Calculated properties

* V3Al2C in P4132, Cd substituting for Al, 1 in 8: HSE electronic DOS in a window of about ±0.4 eV centered on the Fermi energy 0.367 states/eV per atom
* ZrTiSi (zirconium titanium silicide) in P4/nmm, neutral Zr<sub>Ti</sub> center, supercell of 24 atoms: r²SCAN electronic DOS in a window of about ±0.4 eV centered on the Fermi energy 0.761 states/eV per atom
* Sc<sub>8</sub>Ru<sub>2</sub>Al intermetallic in Cm, W<sub>Sc</sub> center (5-fold site), 1 in every 24 substituted: r²SCAN+D3(BJ) (remark: doubtful: the average over energy may be far from the value at the Fermi level itself, and can even change the other way) electronic DOS in a window of about ±0.4 eV centered on the Fermi energy 0.740 states/eV per atom
* CoSn<sub>2</sub> intermetallic in I4/mcm, Cr<sub>Co</sub> center, 1 in every 8 substituted: HSE (remark: doubtful: the cells may be in different spin or electronic states, so their differences needn't come from the stated change) electronic DOS in a window of about ±0.4 eV centered on the Fermi energy 0.275 states/eV per atom
* Ba<sub>2</sub>Al intermetallic in I4/mmm: optB88-vdW electronic DOS in a window of about ±0.4 eV centered on the Fermi energy 0.868 states/eV per atom
* FeSn2 in I4/mcm: rVV10 (remark: not the ground state) electronic DOS in a window of about ±0.4 eV centered on the Fermi energy 0.602 states/eV per atom, spin polarization around the Fermi energy -27.64 %, maximum local spin moment 1.491 μ_B [lab value: ordered moment 1.6 μB (tetragonal, for Fe, neutron diffraction)]
* W2N3 in P63/mmc: r²SCAN+rVV10 electronic DOS in a window of about ±0.4 eV centered on the Fermi energy 0.351 states/eV per atom
* V<sub>2</sub>GaC (vanadium gallium carbide) in P6<sub>3</sub>/mmc, Ir<sub>Ga</sub> center, 1 in every 8 substituted: vdW-DF electronic DOS in a window of about ±0.4 eV centered on the Fermi energy 0.580 states/eV per atom